First-principles data

Crystal; Symmetry; System; Theory; Remark; Result
cubic Zn2Sc6O; Fm-3m; using the Mg2Sc6O cell parameters; HSEsol; without LO-TO splitting; top zone-centre optical mode 366 1/cm
NaIO3; P63; -; HISS; -; calculated Eg (direct) 6.314 eV
orthorhombic PbLaNaSeTe2; Cmcm; -; DFT-LDA; -; harmonic average of the effective mass of holes over crystal directions 0.513 m₀
cubic RuPdSi2; Fm-3m; -; r2SCAN meta-GGA; -; E_form -0.22 eV/atom